tetragonal Al$_{5}$Cu$_{2}$Rh$_{5}$Ti$_{2}$ (space group P4mm, tetragonal) by SevenNet-0 (machine-learned potential) -> E$_{form}$ -0.8 eV per atom
orthorhombic TaTiO$_{4}$ (space group Cmmm, orthorhombic) by MACE-MPA-0 (machine-learned potential) -> average volume per atom 11 Å3/atom
orthorhombic SnPbAg (110) surface (space group Fmmm, orthorhombic), 9.9 Å thick film by PBEsol -> surface formation energy 0.6 J m-2
2H-chromium diselenide, neutral vacant Se site, biaxially strained by +1% in the (0001) plane, cell of 24 atoms by LDA (remark: doubtful) -> M$_{tot}$ per cell 4.088 μB, largest atomic spin magnetic moment 1.682 μB
BiSb$_{3}$Se$_{2}$Te$_{4}$, Ti incorporated on the Sb sublattice (site 2 of 3) in a sheet, substitution level 1/6 by PBEsol (remark: doubtful) -> work function 4.3 eV
monoclinic ordered Hf$_{0.5}$Zr$_{0.5}$S$_{2}$ (space group P2/m, monoclinic), nanosheet, layer number N = 1 by PBE+D3(BJ) -> VBM depth below vacuum 6.4 eV
rhombohedral SnPbSeTe (space group R3m, rhombohedral) by MACE-MPA-0 (machine-learned potential) -> average volume per atom 32 Å3/atom
tetragonal Sc$_{4}$YN$_{5}$ (space group I4/m, tetragonal) by LAK (remark: doubtful: it includes the strain energy of another functional's geometry) -> E$_{form}$ -2.0 eV per atom
ZrTi3Si8 (space group Cm) by PBEsol -> density of states within about 0.4 eV of the Fermi energy 0.280 states/eV per atom
Be (space group P63/mmc), (11-20) surface, 6.8 Å film by r²SCAN -> density of states within about 0.2 eV of the Fermi energy 0.111 states/eV per atom
RbKNb2O6 (space group P4/mmm) by PBE0 -> calculated band-gap energy 3.4 eV
cubic strontium fluoride by HSEsol -> calculated band-gap energy 9.0 eV
Ta2CN (space group P3m1), (11-20) surface, 6.5 Å film by PBEsol -> work function 4.0 eV
orthorhombic ordered Sn$_{0.5}$Si$_{0.5}$O$_{2}$ (space group Cmmm, orthorhombic), neutral vacant Si site, 24-atom host supercell by r²SCAN -> M$_{tot}$ per cell 4 μB, largest atomic spin magnetic moment 0.532 μB
InAlN2 (space group P3m1), neutral Cu interstitial, 36-atom cell by PBE -> calculated largest E$_{g}$ near the Fermi energy 0.226 eV, calculated energy of the lowest unoccupied state relative to the highest occupied state 0.000 eV [expt.: Al0.5In0.5N (alloy, wurtzite, P63mc): optical gap 2.56 eV (film, sputtered on sapphire, degenerate n-type 10^20-10^21 cm-3, Burstein-Moss shifted)]
anti-NiAs-type niobium mononitride (10$\bar{1}$0) surface, 7.7 Å thick film by CHGNet 0.3.0 (machine-learned potential) -> surface formation energy 0.8 J m-2
monoclinic Ga$_{4}$AlScY$_{2}$N$_{8}$ (space group C2/m, monoclinic) by r²SCAN (remark: doubtful: it includes the strain energy of another functional's geometry) -> E$_{form}$ -0.9 eV per atom
monoclinic Hf$_{6}$C$_{5}$ (110) surface (space group C2/m, monoclinic), 4.7 Å thick film by r²SCAN -> density of states within about 0.2 eV of the Fermi energy 0.696 states/eV per atom
rhombohedral PbTl (11$\bar{2}$0) surface (space group R$\bar{3}$m, rhombohedral), 6.9 Å thick film by LDA -> ⟨d$_{NN}$⟩ 3.191 angstrom, slab thickness d between the centres of the outermost atoms 4.736 angstrom, separation of the closest pair of atoms 3.142 angstrom
HfMoN2 (space group P-6m2), (11-20) surface, 10.8 Å film by PBEsol -> work function 3.2 eV
parkerite-type Bi$_{2}$Pd$_{3}$Se$_{2}$ by RPBE -> average volume per atom 23 Å3/atom
tetragonal TiNbBa$_{2}$O$_{6}$ (space group P4/mmm, tetragonal), P incorporated on the O sublattice (next to 2 Ti), substitution level 1/24 by PBEsol -> energy of substitution 6.2 eV
orthorhombic NiCoGeSi (110) surface (space group Pmm2, orthorhombic), 8.9 Å thick film by PBE -> work function 4.7 eV
CoPtAl2 (space group P4/mmm) by r²SCAN -> density of states within about 0.4 eV of the Fermi energy 0.282 states/eV per atom, spin polarization near the Fermi level 20.77 %, largest atomic spin magnetic moment 1.005 μB
tetragonal indium (001) surface (space group I4/mmm, tetragonal), 13.6 Å thick film by PBE+D3(BJ)+SOC -> work function 4.0 eV [expt.: In (tetragonal, In type, I4/mmm): work function 4.08 eV]
rhombohedral InGaAsBi (space group R3m, rhombohedral), Pb incorporated on the In sublattice, substitution level 1/7 by PBEsol -> energy of substitution 0.9 eV
Bi$_{2}$Ca, (001)-cut slab, ~9 Å thick, outermost Ca replaced by Ba by PBEsol (remark: doubtful) -> density of states within about 0.2 eV of the Fermi energy 0.442 states/eV per atom
monoclinic Sb$_{4}$SSe$_{2}$Te$_{3}$ (space group Cm, monoclinic) by PBE+D3(BJ) -> average volume per atom 28 Å3/atom
triclinic Sb$_{2}$Se$_{25}$ (space group P1, triclinic), near configuration by PBE (remark: doubtful: it includes the strain energy of another functional's geometry) -> defect pairing energy (negative when pairing is favourable) 0.473 eV
rhombohedral W$_{2}$TiB$_{6}$ (space group R$\bar{3}$m, rhombohedral), neutral vacant W site, 36-atom host supercell by r²SCAN -> density of states within about 0.4 eV of the Fermi energy 0.330 states/eV per atom
monoclinic Al$_{2}$Ga$_{4}$SbPAs$_{4}$ (space group C2, monoclinic) by LDA -> electron effective mass 0.06 m₀
tetragonal BiPtHf (space group I4mm, tetragonal) by PBE -> density of states within about 0.2 eV of the Fermi energy 0.460 states/eV per atom, mean Fermi speed 6.327 10⁵ m/s, modulus of rigidity (Hill average) 30.38 GPa, Young's modulus E in the Hill approximation 81.34 GPa, C11 155.9 GPa, C12 64.89 GPa